- Sr2TiNbO6 (I4/m): DFT (PBE) density of states within about 0.2 eV of the Fermi level 0.227 states/eV per atom
- hexagonal close-packed Ti, (0001) slab, 6.9 Å thick layer: WC density of states within about 0.2 eV of the Fermi level 2.067 states/eV per atom
- B2 MnPd (Pm-3m), (110) surface, 13.0 Å film: LDA (VWN) (remark: not the ground state) density of states within about 0.2 eV of the Fermi level 0.539 states/eV per atom, spin polarisation near the Fermi level -39.97 %, largest spin moment on one atom 3.969 μB
- PdPt5Ge3 (Amm2), (010) slab, 5.8 Å thick layer: DFT (PBE) density of states within about 0.2 eV of the Fermi level 0.549 states/eV per atom
- AgIn (C2/m), (100) surface, 14.3 Å film: WC density of states within about 0.2 eV of the Fermi level 0.330 states/eV per atom
- fluorite-type CoSi2 (Fm-3m), (111) surface, 9.2 Å film: DFT (PBEsol) density of states within about 0.2 eV of the Fermi level 0.729 states/eV per atom
- face-centered cubic Pd, (111) slab, 4.5 Å thick layer: PBEsol+SOC density of states within about 0.2 eV of the Fermi level 2.221 states/eV per atom
- TaNbCN (R3m), (11-20) slab, 6.3 Å thick layer: DFT (PBE) density of states within about 0.2 eV of the Fermi level 0.552 states/eV per atom
- MnBi, (10-10) film, about 11 Å thick, with As for the outermost Bi: WC density of states within about 0.2 eV of the Fermi level 0.477 states/eV per atom, spin polarisation near the Fermi level -3.20 %, largest spin moment on one atom 3.517 μB
- SnGe (R-3m): BLYP density of states within about 0.2 eV of the Fermi level 0.194 states/eV per atom
- AgAl5 (C2/m): r2SCAN meta-GGA density of states within about 0.2 eV of the Fermi level 0.337 states/eV per atom
- CrFeAs2 (Pmc21), (010) slab, 6.0 Å thick layer: DFT (PBEsol) density of states within about 0.2 eV of the Fermi level 0.822 states/eV per atom, spin polarisation near the Fermi level -13.49 %, largest spin moment on one atom 2.007 μB
- TiAl, (110)-cut slab, parent-cubic {100} orientation, thickness of about 10 Å, with replacement of the outermost aluminum by cobalt: DFT (PBE) density of states within about 0.2 eV of the Fermi level 1.253 states/eV per atom, spin polarisation near the Fermi level 9.16 %, largest spin moment on one atom 0.638 μB
- HfSi2, (110)-cut slab, ≈11-Å-thick layer: r2SCAN+D3(BJ)-ATM+SOC density of states within about 0.2 eV of the Fermi level 0.326 states/eV per atom
- beta-FeB (Pnma), (010) slab, 7.4 Å thick layer: DFT (PBE) density of states within about 0.2 eV of the Fermi level 0.917 states/eV per atom, spin polarisation near the Fermi level -51.95 %, largest spin moment on one atom 1.598 μB
- WP2 (Cmc21), (010) surface, 11.1 Å film: revPBE density of states within about 0.2 eV of the Fermi level 0.351 states/eV per atom